H in an interstitial position next to a C substitutional on N in wurtzite AlN (charge +4, C1 symmetry, local vibrational mode: the highest of 4, mainly a stretch of C-H) was studied in PBEsol at r2SCAN's lattice (remark: the structure may be metastable in r2SCAN), where its harmonic frequency equals 3052 cm⁻¹.
Within r2SCAN+rVV10, the reaction N-Zr(NH2)2(NMe2)* + NH3 → N-Zr(NH2)3* + HNMe2 (co-reactant's ligand exchange; following N-H* + Zr(NMe2)4 → N-Zr(NMe2)3* + HNMe2 and then N-Zr(NMe2)3* + NH3 → N-Zr(NH2)(NMe2)2* + HNMe2 and then N-Zr(NH2)(NMe2)2* + NH3 → N-Zr(NH2)2(NMe2)* + HNMe2; the grafted Zr is bonded to one N, one NH and one NH2 of the surface) on β-phase Si3N4(0001) at coverages of 6.0 NH2 nm⁻² and 6.0 NH nm⁻² (1.50 nm² surface cell) is found to have an E_HOMO − E_vac of the slab before the reaction step of -4.61 eV, an energy of the slab's lowest unoccupied state relative to the vacuum level before reaction of -0.97 eV and a surface-normal dipole of the simulation cell at the TS minus that of the surface before reaction (positive outwards) of -0.02 e Å.
Within rev-vdW-DF2//r2SCAN+rVV10, the etch step H2O2(g) → H2O (near the surface, with no covalent bond to it) + O (on the site's neighbour Si and a further Si), with the surface's Si-Si parted (the first reaction of H2O2 near the Si-Si back bond of (*Si)2(*SiH)SiH; biaxially strained by -2%) on hydrogen-passivated Si(100)-2×1 surface with one hydrogen atom on each dimer atom (1.14 nm² supercell) (remark: not checked against measurements) is found to have an initial-state adsorption energy E_ad (negative for binding) of -0.25 eV.
Within r2SCAN, Mg segregated to the Ir(111)/Ru(0001) coherent interface (Ir-site substitution 3.3 Å from the interfacial plane, one impurity atom per 0.77 nm², supercell of 1:1 surface unit cells, 0° in-plane rotation, 0.5% and 0.5% strain applied to Ru) (remark: not checked against measurements; an idealized interface, with no sites tried inside the Ru) is found to have an E_seg relative to a substitutional site in bulk Ir (negative if bound) of 0.04 eV.